InGaZnO4 in a low-density amorphous state at 4.75 g/cm³, mean spectrum of 8 random O atoms, defect-free, quenched sample 1, 1 eV broadening, energy scale calibrated to ZnO's measured peak by r2SCAN with half a core hole (remark: such values missed their lab check; a learned potential made the glass) => leading-edge position of the O K-edge XAS at σ_abs = 0.25 Mb 531.60 eV, center of gravity of the O K-edge absorption from 528 to 548 eV 538.78 eV, energy of the sole O K-edge XANES peak 535.3 eV